Q: What does rev-vdW-DF2 with spin-orbit coupling give for polar α-In<sub>2</sub>Se<sub>3</sub>-type monolayer In<sub>2</sub>Te<sub>3</sub> covered with a monolayer of PtSe<sub>2</sub> (2×2 on √3×√3 cells, rotated by 30°, the polar layer strained to fit, the polar layer's dipole away from PtSe2, which lies on its sixfold side) (remark: not checked against measurements)?
A: The conduction band offset (PtSe2's edge minus the polar layer's) is 0.544 eV and the conduction band edge of PtSe2 relative to the vacuum below the polar layer is -3.632 eV.

Q: What does DD-r2SCAN give for a nitrogen-on-oxygen substitution paired with a carbon-on-oxygen substitution in quartz (SiO<sub>2</sub>) (P3<sub>2</sub>21, trigonal) (in its lowest form at each charge) (remark: depends on the cell's size; not checked against measurements)?
A: The relaxation volume (charge 0) is -16.4 Å³.